Simulation summary

Compound, Method, Remark, "Burial energy per atom of the first monolayer, below the substrate's top layer [eV]"
Ni grown pseudomorphically on Pt(110), r²SCAN+rVV10, this method missed its lab check on wetting; the program warned about an electronic state; the slab's magnetism may be an artefact, 0.23
W grown pseudomorphically on Re(0001), GGA-PBEsol, the same calculation in r2SCAN+rVV10 missed its lab check on wetting; a layer relaxed to another structure in this method, 0.21
pseudomorphic Ru on Pd(100), RPBE, the same calculation in r2SCAN+rVV10 missed its lab check on wetting; the slab's magnetism may be an artefact, -0.79